Relaxed structures from a DFT study of Cu at the Σ19 (331)[1-10] symmetric tilt grain boundary in fcc Al

They can include metastable forms and reference structures, such as a clean host or a free molecule. Learned potentials proposed many of the starting structures, and made any amorphous part.

A periodic cell (Al150Cu), relaxed in r2SCAN with the first 25 atoms held:
151
Lattice="7.0616 -6.1562 0 7.0616 6.1562 0 0 0 28.4413" pbc="T T T"
Al 2.824 -1.581 0
Al 5.649 -1.581 0
Al 8.474 -1.581 0
Al 11.299 -1.581 0
Al 7.062 4.575 0
Al 1.412 0.631 1.297
Al 4.237 0.631 1.297
Al 7.062 0.631 1.297
Al 9.886 0.631 1.297
Al 12.711 0.631 1.297
Al 4.237 -3.211 1.921
Al 7.062 -3.211 1.921
Al 9.887 -3.211 1.921
Al 5.649 2.945 1.921
Al 8.474 2.945 1.921
Al 4.237 -3.211 26.52
Al 7.062 -3.211 26.52
Al 9.887 -3.211 26.52
Al 5.649 2.945 26.52
Al 8.474 2.945 26.52
Al 1.412 0.631 27.145
Al 4.237 0.631 27.145
Al 7.062 0.631 27.145
Al 9.886 0.631 27.145
Al 12.711 0.631 27.145
Al 2.827 -1.013 2.965
Al 5.652 -1.012 2.967
Al 8.477 -1.012 2.967
Al 11.301 -1.013 2.968
Al 7.065 5.142 2.966
Al 5.658 -4.845 3.913
Al 8.484 -4.844 3.918
Al 4.247 1.314 3.919
Al 7.071 1.314 3.918
Al 9.895 1.312 3.917
Al 4.248 -2.597 4.771
Al 7.075 -2.598 4.772
Al 9.898 -2.6 4.778
Al 5.661 3.558 4.779
Al 8.486 3.557 4.777
Al 2.841 -0.321 5.706
Al 5.666 -0.322 5.707
Al 8.493 -0.319 5.706
Al 11.315 -0.325 5.705
Al 7.08 5.832 5.706
Al 5.671 -4.205 6.622
Al 8.497 -4.201 6.642
Al 4.261 1.956 6.646
Al 7.081 1.955 6.646
Al 9.908 1.955 6.641
Al 4.262 -1.934 7.519
Al 7.093 -1.933 7.521
Al 9.915 -1.939 7.531
Al 5.677 4.219 7.535
Al 8.5 4.216 7.53
Al 7.095 -5.824 8.463
Al 2.853 0.347 8.466
Al 5.681 0.341 8.474
Al 8.508 0.347 8.463
Al 11.33 0.333 8.46
Al 5.687 -3.559 9.319
Al 8.518 -3.539 9.387
Al 4.28 2.617 9.402
Al 7.093 2.618 9.403
Al 9.918 2.616 9.385
Al 4.264 -1.284 10.248
Al 7.117 -1.282 10.246
Al 9.931 -1.298 10.264
Al 5.691 4.867 10.283
Al 8.51 4.857 10.265
Al 7.128 -5.141 11.2
Al 2.876 1.039 11.212
Al 5.696 1.033 11.232
Al 8.519 1.04 11.206
Al 11.327 1.017 11.197
Al 5.694 -2.95 11.976
Al 8.539 -2.92 12.23
Al 9.914 3.234 12.229
Al 4.29 3.247 12.273
Al 7.104 3.247 12.272
Al 1.469 -0.603 12.918
Al 4.275 -0.605 12.901
Al 7.132 -0.593 12.899
Al 9.932 -0.599 12.919
Al 12.76 -0.555 12.925
Al 7.122 -4.465 14.221
Cu 5.719 -2.205 14.221
Al 2.88 1.624 14.221
Al 8.528 1.621 14.221
Al 5.704 1.652 14.221
Al 11.348 1.701 14.221
Al 1.469 -0.603 15.523
Al 4.275 -0.605 15.54
Al 7.132 -0.593 15.543
Al 9.933 -0.599 15.522
Al 12.76 -0.555 15.517
Al 8.539 -2.92 16.212
Al 4.29 3.247 16.169
Al 7.104 3.247 16.169
Al 9.914 3.234 16.213
Al 5.694 -2.95 16.465
Al 7.128 -5.141 17.242
Al 2.876 1.039 17.23
Al 5.696 1.033 17.21
Al 8.519 1.04 17.236
Al 11.327 1.017 17.244
Al 4.264 -1.284 18.194
Al 7.117 -1.282 18.195
Al 9.931 -1.298 18.177
Al 5.691 4.867 18.158
Al 8.51 4.857 18.177
Al 4.28 2.617 19.04
Al 7.093 2.618 19.039
Al 5.687 -3.559 19.123
Al 8.518 -3.539 19.054
Al 9.918 2.616 19.057
Al 7.096 -5.824 19.979
Al 2.853 0.347 19.976
Al 5.682 0.341 19.968
Al 8.508 0.347 19.978
Al 11.33 0.333 19.981
Al 4.262 -1.934 20.923
Al 7.093 -1.933 20.921
Al 9.915 -1.939 20.911
Al 5.677 4.219 20.907
Al 8.5 4.216 20.912
Al 5.671 -4.205 21.819
Al 8.497 -4.201 21.8
Al 4.261 1.956 21.795
Al 7.081 1.955 21.795
Al 9.908 1.955 21.801
Al 2.841 -0.32 22.736
Al 5.666 -0.322 22.734
Al 8.493 -0.319 22.736
Al 11.315 -0.325 22.737
Al 7.08 5.832 22.735
Al 4.248 -2.597 23.67
Al 7.075 -2.598 23.669
Al 9.898 -2.6 23.664
Al 5.661 3.558 23.663
Al 8.486 3.557 23.665
Al 5.658 -4.845 24.528
Al 8.484 -4.844 24.524
Al 4.247 1.314 24.522
Al 7.071 1.314 24.523
Al 9.895 1.312 24.525
Al 2.827 -1.013 25.476
Al 5.652 -1.012 25.474
Al 8.477 -1.012 25.475
Al 11.301 -1.013 25.474
Al 7.065 5.142 25.475

A periodic cell (Al150), relaxed in r2SCAN with the first 25 atoms held:
150
Lattice="7.0616 -6.1562 0 7.0616 6.1562 0 0 0 28.4413" pbc="T T T"
Al 2.824 -1.581 0
Al 5.649 -1.581 0
Al 8.474 -1.581 0
Al 11.299 -1.581 0
Al 7.062 4.575 0
Al 1.412 0.631 1.297
Al 4.237 0.631 1.297
Al 7.062 0.631 1.297
Al 9.886 0.631 1.297
Al 12.711 0.631 1.297
Al 4.237 -3.211 1.921
Al 7.062 -3.211 1.921
Al 9.887 -3.211 1.921
Al 5.649 2.945 1.921
Al 8.474 2.945 1.921
Al 4.237 -3.211 26.52
Al 7.062 -3.211 26.52
Al 9.887 -3.211 26.52
Al 5.649 2.945 26.52
Al 8.474 2.945 26.52
Al 1.412 0.631 27.145
Al 4.237 0.631 27.145
Al 7.062 0.631 27.145
Al 9.886 0.631 27.145
Al 12.711 0.631 27.145
Al 2.827 -1.012 2.976
Al 5.652 -1.012 2.976
Al 8.477 -1.012 2.976
Al 11.301 -1.012 2.976
Al 7.064 5.144 2.976
Al 5.658 -4.842 3.929
Al 8.483 -4.842 3.929
Al 4.246 1.314 3.929
Al 7.07 1.314 3.929
Al 9.895 1.314 3.929
Al 4.248 -2.598 4.791
Al 7.072 -2.598 4.791
Al 9.897 -2.598 4.791
Al 5.66 3.558 4.791
Al 8.485 3.558 4.791
Al 2.841 -0.321 5.725
Al 5.665 -0.321 5.725
Al 8.49 -0.321 5.725
Al 11.315 -0.321 5.725
Al 7.078 5.835 5.725
Al 5.67 -4.198 6.667
Al 8.494 -4.198 6.667
Al 4.257 1.958 6.667
Al 7.082 1.958 6.667
Al 9.907 1.958 6.667
Al 4.262 -1.935 7.553
Al 7.087 -1.935 7.553
Al 9.912 -1.935 7.553
Al 5.675 4.221 7.553
Al 8.499 4.221 7.553
Al 7.091 -5.812 8.494
Al 2.854 0.344 8.494
Al 5.679 0.344 8.494
Al 8.504 0.344 8.494
Al 11.328 0.344 8.494
Al 5.684 -3.535 9.427
Al 8.509 -3.535 9.427
Al 4.272 2.621 9.427
Al 7.097 2.621 9.427
Al 9.921 2.621 9.427
Al 4.274 -1.291 10.29
Al 7.099 -1.291 10.29
Al 9.923 -1.291 10.29
Al 5.686 4.865 10.29
Al 8.511 4.865 10.29
Al 7.105 -5.122 11.243
Al 2.868 1.034 11.243
Al 5.693 1.034 11.243
Al 8.518 1.034 11.243
Al 11.342 1.034 11.243
Al 5.694 -2.922 12.295
Al 8.518 -2.922 12.295
Al 4.281 3.234 12.295
Al 7.106 3.234 12.295
Al 9.931 3.234 12.295
Al 1.459 -0.606 12.924
Al 4.284 -0.606 12.924
Al 7.109 -0.606 12.924
Al 9.933 -0.606 12.924
Al 12.758 -0.606 12.924
Al 7.111 -4.549 14.221
Al 2.874 1.607 14.221
Al 5.699 1.606 14.221
Al 8.523 1.606 14.221
Al 11.348 1.606 14.221
Al 1.46 -0.606 15.517
Al 4.284 -0.606 15.517
Al 7.109 -0.606 15.517
Al 9.933 -0.606 15.517
Al 12.758 -0.606 15.517
Al 5.694 -2.922 16.147
Al 8.518 -2.922 16.147
Al 4.281 3.234 16.147
Al 7.106 3.234 16.147
Al 9.931 3.234 16.147
Al 7.105 -5.122 17.199
Al 2.868 1.034 17.199
Al 5.693 1.034 17.199
Al 8.518 1.034 17.199
Al 11.342 1.034 17.199
Al 4.274 -1.291 18.151
Al 7.099 -1.291 18.151
Al 9.923 -1.291 18.151
Al 5.686 4.865 18.151
Al 8.511 4.865 18.151
Al 5.684 -3.535 19.014
Al 8.509 -3.535 19.014
Al 4.272 2.621 19.014
Al 7.097 2.621 19.014
Al 9.921 2.621 19.014
Al 7.091 -5.812 19.948
Al 2.854 0.344 19.948
Al 5.679 0.344 19.948
Al 8.504 0.344 19.948
Al 11.328 0.344 19.948
Al 4.262 -1.935 20.889
Al 7.087 -1.935 20.889
Al 9.912 -1.935 20.889
Al 5.675 4.221 20.889
Al 8.499 4.221 20.889
Al 5.67 -4.198 21.775
Al 8.494 -4.198 21.775
Al 4.257 1.958 21.775
Al 7.082 1.958 21.775
Al 9.907 1.958 21.775
Al 2.841 -0.321 22.716
Al 5.665 -0.321 22.716
Al 8.49 -0.321 22.716
Al 11.315 -0.321 22.716
Al 7.078 5.835 22.716
Al 4.248 -2.598 23.65
Al 7.072 -2.598 23.65
Al 9.897 -2.598 23.65
Al 5.66 3.558 23.65
Al 8.485 3.558 23.65
Al 5.658 -4.842 24.512
Al 8.483 -4.842 24.512
Al 4.246 1.314 24.512
Al 7.07 1.314 24.512
Al 9.895 1.314 24.512
Al 2.827 -1.012 25.466
Al 5.652 -1.012 25.466
Al 8.477 -1.012 25.466
Al 11.301 -1.012 25.466
Al 7.064 5.144 25.466

A slab (Al149), relaxed in r2SCAN with the first 25 atoms held:
149
Lattice="7.0616 -6.1562 0 7.0616 6.1562 0 0 0 39.69" pbc="T T F"
Al 4.233 -3.184 18.348
Al 7.058 -3.184 18.348
Al 9.883 -3.184 18.348
Al 5.646 2.972 18.348
Al 8.47 2.972 18.348
Al 1.409 0.672 19.01
Al 4.233 0.672 19.01
Al 7.058 0.672 19.01
Al 9.883 0.672 19.01
Al 12.707 0.672 19.01
Al 2.821 -1.57 20.294
Al 5.646 -1.57 20.294
Al 8.47 -1.57 20.294
Al 11.295 -1.57 20.294
Al 7.058 4.586 20.294
Al 1.409 0.655 21.597
Al 4.233 0.655 21.597
Al 7.058 0.655 21.597
Al 9.883 0.655 21.597
Al 12.707 0.655 21.597
Al 4.233 -3.189 22.247
Al 7.058 -3.189 22.247
Al 9.883 -3.189 22.247
Al 5.646 2.967 22.247
Al 8.47 2.967 22.247
Al 7.07 -4.546 6.401
Al 2.833 1.608 6.399
Al 5.658 1.608 6.397
Al 8.482 1.608 6.398
Al 11.306 1.61 6.4
Al 1.423 -0.607 7.269
Al 4.247 -0.607 7.269
Al 7.072 -0.607 7.269
Al 9.896 -0.607 7.27
Al 12.721 -0.607 7.271
Al 5.655 -2.833 8.087
Al 8.48 -2.833 8.086
Al 4.243 3.323 8.086
Al 7.067 3.323 8.085
Al 9.891 3.322 8.086
Al 7.068 -5.107 9.105
Al 2.83 1.049 9.104
Al 5.655 1.05 9.103
Al 8.479 1.05 9.104
Al 11.304 1.05 9.105
Al 1.417 -1.228 9.993
Al 4.242 -1.227 9.993
Al 7.067 -1.228 9.993
Al 9.892 -1.228 9.993
Al 5.654 4.928 9.993
Al 5.652 -3.489 10.878
Al 8.478 -3.49 10.878
Al 4.24 2.666 10.877
Al 7.064 2.666 10.877
Al 9.889 2.667 10.877
Al 7.065 -5.775 11.835
Al 2.828 0.381 11.834
Al 5.652 0.381 11.835
Al 8.477 0.382 11.835
Al 11.301 0.381 11.836
Al 4.235 -1.892 12.752
Al 7.059 -1.892 12.753
Al 9.884 -1.892 12.753
Al 5.647 4.264 12.753
Al 8.472 4.264 12.753
Al 5.647 -4.156 13.65
Al 8.472 -4.156 13.649
Al 7.06 2 13.65
Al 4.234 2 13.65
Al 9.885 2 13.651
Al 2.821 -0.278 14.583
Al 5.646 -0.278 14.583
Al 8.471 -0.278 14.584
Al 11.295 -0.279 14.585
Al 7.058 5.877 14.584
Al 4.229 -2.548 15.513
Al 7.054 -2.548 15.514
Al 9.879 -2.548 15.515
Al 5.642 3.607 15.514
Al 8.466 3.608 15.514
Al 5.643 -4.8 16.369
Al 8.467 -4.801 16.369
Al 4.23 1.354 16.37
Al 7.056 1.355 16.37
Al 9.881 1.356 16.37
Al 2.818 -0.966 17.335
Al 5.643 -0.966 17.334
Al 8.468 -0.965 17.334
Al 11.293 -0.966 17.335
Al 7.055 5.189 17.334
Al 2.824 -0.981 23.28
Al 5.653 -0.984 23.28
Al 8.474 -0.986 23.279
Al 11.299 -0.982 23.276
Al 7.063 5.171 23.275
Al 5.654 -4.827 24.231
Al 8.478 -4.825 24.23
Al 4.246 1.325 24.234
Al 7.067 1.329 24.232
Al 9.888 1.324 24.235
Al 4.241 -2.582 25.091
Al 7.071 -2.58 25.108
Al 9.898 -2.581 25.093
Al 5.655 3.576 25.096
Al 8.485 3.576 25.097
Al 2.835 -0.305 26.027
Al 5.661 -0.314 26.023
Al 8.485 -0.315 26.024
Al 11.312 -0.306 26.024
Al 7.072 5.848 26.018
Al 5.664 -4.195 26.953
Al 8.492 -4.192 26.958
Al 4.26 1.944 26.967
Al 9.893 1.945 26.96
Al 7.076 1.966 26.951
Al 4.26 -1.923 27.845
Al 9.903 -1.927 27.847
Al 5.665 4.237 27.847
Al 8.497 4.238 27.847
Al 7.08 -1.907 27.9
Al 7.086 -5.816 28.8
Al 5.696 0.342 28.805
Al 8.47 0.335 28.814
Al 2.851 0.368 28.81
Al 11.319 0.363 28.812
Al 5.699 -3.529 29.685
Al 8.481 -3.527 29.686
Al 4.258 2.614 29.69
Al 7.09 2.622 29.685
Al 9.92 2.614 29.691
Al 1.468 -1.272 30.576
Al 4.339 -1.284 30.567
Al 9.853 -1.279 30.572
Al 5.658 4.881 30.579
Al 5.701 0.989 31.549
Al 8.484 0.988 31.548
Al 7.091 -5.179 31.573
Al 2.861 0.983 31.596
Al 11.325 0.985 31.605
Al 5.686 -2.948 32.349
Al 8.517 -2.952 32.359
Al 4.282 3.204 32.417
Al 7.101 3.221 32.406
Al 9.921 3.206 32.414
Al 7.097 -0.756 33.109
Al 1.454 -0.735 33.279
Al 4.308 -0.731 33.259
Al 9.887 -0.73 33.263
Al 12.744 -0.737 33.28

A slab (Al149), relaxed in r2SCAN with the first 25 atoms held:
149
Lattice="7.0616 -6.1562 0 7.0616 6.1562 0 0 0 39.69" pbc="T T F"
Al 4.233 -3.184 18.348
Al 7.058 -3.184 18.348
Al 9.883 -3.184 18.348
Al 5.646 2.972 18.348
Al 8.47 2.972 18.348
Al 1.409 0.672 19.01
Al 4.233 0.672 19.01
Al 7.058 0.672 19.01
Al 9.883 0.672 19.01
Al 12.707 0.672 19.01
Al 2.821 -1.57 20.294
Al 5.646 -1.57 20.294
Al 8.47 -1.57 20.294
Al 11.295 -1.57 20.294
Al 7.058 4.586 20.294
Al 1.409 0.655 21.597
Al 4.233 0.655 21.597
Al 7.058 0.655 21.597
Al 9.883 0.655 21.597
Al 12.707 0.655 21.597
Al 4.233 -3.189 22.247
Al 7.058 -3.189 22.247
Al 9.883 -3.189 22.247
Al 5.646 2.967 22.247
Al 8.47 2.967 22.247
Al 7.072 -4.547 6.403
Al 2.835 1.606 6.399
Al 5.66 1.604 6.396
Al 8.485 1.605 6.396
Al 11.309 1.607 6.399
Al 1.425 -0.61 7.269
Al 4.249 -0.61 7.268
Al 7.074 -0.609 7.268
Al 9.899 -0.61 7.267
Al 12.723 -0.609 7.269
Al 5.657 -2.834 8.088
Al 8.482 -2.834 8.087
Al 4.245 3.32 8.084
Al 7.069 3.32 8.083
Al 9.893 3.32 8.085
Al 7.069 -5.11 9.106
Al 2.833 1.047 9.103
Al 5.657 1.047 9.102
Al 8.481 1.048 9.102
Al 11.305 1.048 9.104
Al 1.42 -1.231 9.992
Al 4.243 -1.229 9.993
Al 7.068 -1.229 9.993
Al 9.894 -1.229 9.992
Al 5.657 4.926 9.992
Al 5.653 -3.491 10.878
Al 8.479 -3.493 10.878
Al 4.242 2.664 10.876
Al 7.066 2.664 10.876
Al 9.89 2.664 10.877
Al 7.066 -5.778 11.836
Al 2.829 0.379 11.835
Al 5.653 0.38 11.835
Al 8.479 0.381 11.835
Al 11.303 0.379 11.835
Al 4.236 -1.894 12.752
Al 7.061 -1.894 12.751
Al 9.886 -1.894 12.752
Al 5.649 4.262 12.753
Al 8.473 4.262 12.753
Al 5.649 -4.158 13.649
Al 8.474 -4.158 13.65
Al 7.061 2 13.65
Al 9.886 1.999 13.65
Al 4.236 1.999 13.65
Al 2.823 -0.28 14.583
Al 5.648 -0.28 14.583
Al 8.472 -0.279 14.582
Al 11.297 -0.279 14.583
Al 7.059 5.877 14.584
Al 4.23 -2.549 15.514
Al 7.056 -2.548 15.514
Al 9.88 -2.548 15.514
Al 5.643 3.607 15.516
Al 8.467 3.607 15.514
Al 5.644 -4.801 16.369
Al 8.469 -4.802 16.37
Al 4.232 1.354 16.369
Al 7.057 1.356 16.369
Al 9.882 1.355 16.37
Al 2.819 -0.967 17.335
Al 5.644 -0.967 17.335
Al 8.469 -0.966 17.334
Al 11.293 -0.967 17.334
Al 7.056 5.189 17.334
Al 2.823 -0.983 23.276
Al 5.649 -0.983 23.278
Al 8.471 -0.983 23.277
Al 11.299 -0.984 23.275
Al 7.061 5.171 23.273
Al 5.648 -4.823 24.234
Al 8.47 -4.825 24.234
Al 4.237 1.325 24.234
Al 7.062 1.325 24.238
Al 9.885 1.326 24.234
Al 4.239 -2.58 25.09
Al 7.066 -2.575 25.102
Al 9.889 -2.578 25.092
Al 5.647 3.577 25.089
Al 8.477 3.576 25.09
Al 2.826 -0.307 26.025
Al 5.651 -0.317 26.04
Al 8.478 -0.318 26.038
Al 11.301 -0.307 26.021
Al 7.065 5.848 26.019
Al 7.067 1.958 26.945
Al 5.654 -4.186 26.967
Al 8.476 -4.186 26.965
Al 4.238 1.955 26.957
Al 9.892 1.957 26.956
Al 5.654 4.223 27.835
Al 8.479 4.224 27.834
Al 4.241 -1.927 27.854
Al 7.07 -1.916 27.885
Al 9.896 -1.93 27.858
Al 7.067 -5.808 28.785
Al 5.651 0.347 28.811
Al 8.482 0.347 28.81
Al 2.821 0.358 28.809
Al 11.314 0.355 28.807
Al 5.66 -3.528 29.716
Al 8.485 -3.528 29.716
Al 4.262 2.598 29.7
Al 7.069 2.603 29.676
Al 9.873 2.598 29.704
Al 4.221 -1.272 30.581
Al 9.922 -1.27 30.581
Al 7.073 -1.243 30.645
Al 5.672 4.885 30.555
Al 8.469 4.883 30.553
Al 7.067 -5.141 31.596
Al 2.798 1.026 31.599
Al 11.337 1.025 31.597
Al 5.657 0.936 31.653
Al 8.474 0.934 31.656
Al 4.277 3.204 32.395
Al 7.072 3.193 32.381
Al 9.869 3.205 32.396
Al 5.67 -2.847 32.457
Al 8.479 -2.847 32.459
Al 1.394 -0.745 33.257
Al 4.142 -0.729 33.279
Al 10.001 -0.728 33.282
Al 12.75 -0.742 33.259

A slab (Al149), relaxed in r2SCAN with the first 25 atoms held:
149
Lattice="7.0616 -6.1562 0 7.0616 6.1562 0 0 0 39.69" pbc="T T F"
Al 4.233 -3.184 18.348
Al 7.058 -3.184 18.348
Al 9.883 -3.184 18.348
Al 5.646 2.972 18.348
Al 8.47 2.972 18.348
Al 1.409 0.672 19.01
Al 4.233 0.672 19.01
Al 7.058 0.672 19.01
Al 9.883 0.672 19.01
Al 12.707 0.672 19.01
Al 2.821 -1.57 20.294
Al 5.646 -1.57 20.294
Al 8.47 -1.57 20.294
Al 11.295 -1.57 20.294
Al 7.058 4.586 20.294
Al 1.409 0.655 21.597
Al 4.233 0.655 21.597
Al 7.058 0.655 21.597
Al 9.883 0.655 21.597
Al 12.707 0.655 21.597
Al 4.233 -3.189 22.247
Al 7.058 -3.189 22.247
Al 9.883 -3.189 22.247
Al 5.646 2.967 22.247
Al 8.47 2.967 22.247
Al 7.065 -4.546 6.399
Al 2.829 1.611 6.401
Al 5.654 1.609 6.4
Al 8.479 1.608 6.399
Al 11.304 1.609 6.397
Al 1.419 -0.607 7.268
Al 4.243 -0.607 7.269
Al 7.068 -0.607 7.27
Al 9.893 -0.607 7.269
Al 12.717 -0.607 7.268
Al 5.65 -2.833 8.086
Al 8.475 -2.832 8.087
Al 4.239 3.324 8.087
Al 7.064 3.323 8.085
Al 9.888 3.323 8.084
Al 7.064 -5.106 9.105
Al 2.826 1.05 9.105
Al 5.652 1.05 9.105
Al 8.476 1.05 9.104
Al 11.3 1.051 9.103
Al 1.414 -1.228 9.992
Al 4.238 -1.228 9.992
Al 7.063 -1.227 9.994
Al 9.888 -1.227 9.993
Al 12.713 -1.227 9.992
Al 5.648 -3.489 10.877
Al 8.473 -3.49 10.879
Al 4.236 2.667 10.878
Al 7.061 2.667 10.877
Al 9.885 2.667 10.877
Al 7.062 -5.775 11.835
Al 2.824 0.381 11.835
Al 5.649 0.382 11.836
Al 8.474 0.382 11.835
Al 11.299 0.382 11.835
Al 4.231 -1.891 12.753
Al 7.056 -1.891 12.753
Al 9.881 -1.892 12.753
Al 5.644 4.265 12.753
Al 8.469 4.265 12.753
Al 7.056 2.001 13.65
Al 9.882 2.001 13.65
Al 5.644 -4.156 13.65
Al 8.469 -4.156 13.651
Al 4.232 2 13.651
Al 2.818 -0.277 14.584
Al 5.643 -0.278 14.584
Al 8.468 -0.278 14.584
Al 11.293 -0.277 14.583
Al 7.056 5.878 14.583
Al 4.227 -2.547 15.514
Al 7.052 -2.547 15.514
Al 9.877 -2.548 15.514
Al 5.64 3.608 15.514
Al 8.464 3.608 15.514
Al 5.641 -4.801 16.369
Al 8.466 -4.801 16.37
Al 4.23 1.356 16.37
Al 7.054 1.355 16.37
Al 9.88 1.355 16.37
Al 2.817 -0.966 17.335
Al 5.642 -0.966 17.334
Al 8.467 -0.966 17.335
Al 11.29 -0.965 17.333
Al 7.054 5.189 17.334
Al 2.828 -0.982 23.275
Al 5.653 -0.98 23.28
Al 8.476 -0.983 23.278
Al 11.301 -0.984 23.283
Al 7.066 5.172 23.279
Al 5.658 -4.822 24.229
Al 8.485 -4.823 24.234
Al 4.248 1.331 24.231
Al 7.068 1.33 24.233
Al 9.896 1.331 24.234
Al 4.247 -2.575 25.095
Al 7.074 -2.579 25.102
Al 9.901 -2.581 25.103
Al 5.663 3.581 25.095
Al 8.487 3.578 25.095
Al 2.842 -0.301 26.018
Al 5.668 -0.309 26.025
Al 8.493 -0.308 26.02
Al 11.318 -0.308 26.032
Al 7.081 5.857 26.024
Al 5.668 -4.194 26.954
Al 8.496 -4.185 26.98
Al 4.263 1.962 26.957
Al 7.081 1.956 26.96
Al 9.911 1.959 26.959
Al 8.501 4.239 27.842
Al 4.262 -1.911 27.856
Al 7.088 -1.919 27.851
Al 9.914 -1.921 27.851
Al 5.682 4.241 27.853
Al 7.095 -5.795 28.796
Al 5.689 0.347 28.821
Al 11.321 0.344 28.822
Al 2.862 0.36 28.795
Al 8.505 0.356 28.797
Al 5.677 -3.533 29.696
Al 8.509 -3.526 29.743
Al 4.283 2.623 29.692
Al 7.103 2.624 29.701
Al 9.922 2.624 29.701
Al 1.456 -1.268 30.571
Al 7.116 -1.29 30.592
Al 9.916 -1.291 30.593
Al 4.27 -1.239 30.592
Al 5.701 4.918 30.593
Al 7.122 -5.113 31.582
Al 2.847 1.041 31.578
Al 5.712 0.997 31.627
Al 8.513 0.997 31.588
Al 11.321 0.997 31.627
Al 5.679 -2.906 32.398
Al 7.114 3.245 32.42
Al 9.937 3.247 32.418
Al 4.306 3.252 32.398
Al 7.12 -0.771 33.259
Al 9.926 -0.77 33.26
Al 1.464 -0.68 33.27
Al 4.263 -0.669 33.296
Al 12.787 -0.67 33.3

A slab (Al149), relaxed in r2SCAN with the first 25 atoms held:
149
Lattice="7.0616 -6.1562 0 7.0616 6.1562 0 0 0 39.69" pbc="T T F"
Al 4.233 -3.184 18.348
Al 7.058 -3.184 18.348
Al 9.883 -3.184 18.348
Al 5.646 2.972 18.348
Al 8.47 2.972 18.348
Al 1.409 0.672 19.01
Al 4.233 0.672 19.01
Al 7.058 0.672 19.01
Al 9.883 0.672 19.01
Al 12.707 0.672 19.01
Al 2.821 -1.57 20.294
Al 5.646 -1.57 20.294
Al 8.47 -1.57 20.294
Al 11.295 -1.57 20.294
Al 7.058 4.586 20.294
Al 1.409 0.655 21.597
Al 4.233 0.655 21.597
Al 7.058 0.655 21.597
Al 9.883 0.655 21.597
Al 12.707 0.655 21.597
Al 4.233 -3.189 22.247
Al 7.058 -3.189 22.247
Al 9.883 -3.189 22.247
Al 5.646 2.967 22.247
Al 8.47 2.967 22.247
Al 5.678 1.568 6.404
Al 8.474 1.575 6.415
Al 11.272 1.568 6.402
Al 7.079 -4.495 6.454
Al 2.808 1.663 6.456
Al 7.089 -0.669 7.305
Al 9.863 -0.668 7.298
Al 1.417 -0.597 7.308
Al 4.212 -0.589 7.277
Al 12.739 -0.588 7.274
Al 5.677 -2.846 8.095
Al 4.215 3.313 8.093
Al 7.049 3.317 8.089
Al 9.899 3.317 8.087
Al 7.081 -5.07 9.115
Al 5.662 1.036 9.111
Al 8.476 1.043 9.112
Al 11.289 1.038 9.108
Al 2.811 1.084 9.112
Al 1.415 -1.225 10.002
Al 4.236 -1.218 9.996
Al 7.079 -1.241 9.994
Al 9.87 -1.244 9.988
Al 12.719 -1.218 9.989
Al 5.649 -3.485 10.872
Al 8.474 -3.474 10.882
Al 4.242 2.671 10.874
Al 7.064 2.673 10.874
Al 9.884 2.674 10.874
Al 7.061 -5.772 11.835
Al 2.83 0.389 11.836
Al 5.658 0.373 11.828
Al 8.474 0.388 11.84
Al 11.292 0.375 11.83
Al 4.233 -1.887 12.751
Al 7.054 -1.888 12.76
Al 9.885 -1.887 12.761
Al 5.648 4.269 12.754
Al 8.469 4.272 12.757
Al 5.647 -4.153 13.647
Al 8.473 -4.151 13.64
Al 4.236 2.006 13.648
Al 7.059 2.002 13.646
Al 9.889 2.002 13.644
Al 2.821 -0.275 14.582
Al 5.646 -0.276 14.584
Al 8.472 -0.278 14.585
Al 11.297 -0.275 14.58
Al 7.058 5.885 14.583
Al 4.23 -2.546 15.512
Al 7.057 -2.549 15.51
Al 9.879 -2.548 15.51
Al 5.641 3.609 15.516
Al 8.466 3.608 15.514
Al 5.647 -4.799 16.368
Al 8.47 -4.8 16.371
Al 4.232 1.357 16.368
Al 7.055 1.355 16.368
Al 9.884 1.354 16.366
Al 2.817 -0.966 17.335
Al 5.644 -0.967 17.335
Al 8.467 -0.968 17.336
Al 11.292 -0.967 17.335
Al 7.056 5.189 17.337
Al 2.826 -0.984 23.276
Al 5.65 -0.984 23.277
Al 8.475 -0.984 23.277
Al 11.3 -0.984 23.276
Al 7.062 5.172 23.276
Al 5.654 -4.827 24.231
Al 8.479 -4.827 24.23
Al 4.243 1.329 24.231
Al 7.067 1.329 24.232
Al 9.891 1.329 24.233
Al 4.245 -2.581 25.095
Al 7.07 -2.581 25.094
Al 9.895 -2.581 25.095
Al 5.658 3.575 25.094
Al 8.482 3.575 25.094
Al 2.837 -0.314 26.02
Al 5.662 -0.314 26.02
Al 8.486 -0.314 26.021
Al 11.311 -0.315 26.021
Al 7.074 5.842 26.02
Al 5.666 -4.201 26.956
Al 8.491 -4.201 26.956
Al 4.254 1.955 26.957
Al 7.078 1.956 26.956
Al 9.903 1.955 26.957
Al 4.258 -1.927 27.85
Al 7.082 -1.928 27.85
Al 9.907 -1.928 27.851
Al 5.67 4.228 27.851
Al 8.494 4.228 27.851
Al 7.085 -5.812 28.807
Al 2.848 0.344 28.805
Al 5.672 0.345 28.805
Al 8.497 0.345 28.806
Al 11.322 0.345 28.806
Al 5.678 -3.544 29.703
Al 8.503 -3.545 29.703
Al 4.266 2.612 29.703
Al 7.091 2.613 29.704
Al 9.915 2.612 29.703
Al 4.268 -1.272 30.583
Al 7.093 -1.272 30.584
Al 9.918 -1.272 30.584
Al 5.681 4.884 30.586
Al 8.505 4.884 30.586
Al 7.09 -5.16 31.601
Al 2.853 0.997 31.599
Al 5.677 0.997 31.599
Al 8.503 0.998 31.6
Al 11.327 0.997 31.601
Al 5.684 -2.935 32.428
Al 8.509 -2.935 32.428
Al 4.272 3.221 32.429
Al 7.097 3.221 32.43
Al 9.921 3.221 32.429
Al 1.446 -0.72 33.288
Al 4.269 -0.72 33.286
Al 7.094 -0.721 33.285
Al 9.921 -0.721 33.285
Al 12.745 -0.72 33.289
